DFT results

We ran DFT (r2SCAN) on Ga12Al6ON14As3 (P31m, No. 157) and found that its density of states within about 0.4 eV of the Fermi level is 0.132 states/eV per atom.

When silver incorporated on the gold sublattice (12-fold site) in MgAu5Al (P4/mmm, No. 123) (1 in 20) is calculated with AM05, the density of states within about 0.4 eV of the Fermi level is 0.288 states/eV per atom.

We ran hybrid DFT (HSE06) on nickel incorporated on the cobalt sublattice (site 3 of 3) in TaCo3 (I4/mmm, No. 139) (1 in 24) and found that its density of states within about 0.4 eV of the Fermi level is 0.472 states/eV per atom.

When a neutral Zr vacancy in HfZrAg (P4/nmm) (24-atom cell) is calculated with HSE03, the density of states within about 0.4 eV of the Fermi level is 0.826 states/eV per atom.

We ran rMS-RPBEl on Zr2Ti4VN7 (Imm2, No. 44) and found that its density of states within about 0.4 eV of the Fermi level is 0.466 states/eV per atom.

We ran r2SCAN+SOC on Pt substituting for Pd (next to 8 Au and 4 Pd) in Pd3Au4Bi (I4/mmm) (1 in 15) and found that its density of states within about 0.4 eV of the Fermi level is 0.451 states/eV per atom.

We ran DFT-PBEsol on platinum incorporated on the ruthenium sublattice in Ru2Co3Cu5 (P-6m2, No. 187) (25% Pt) and found that its density of states within about 0.4 eV of the Fermi level is 0.811 states/eV per atom, its spin polarisation near the Fermi level is -19.22 % and its largest spin moment on one atom is 1.762 μB.

When MoCoNi2 (I4/mmm, No. 139) is calculated with DFT-PBEsol, the density of states within about 0.4 eV of the Fermi level is 1.087 states/eV per atom.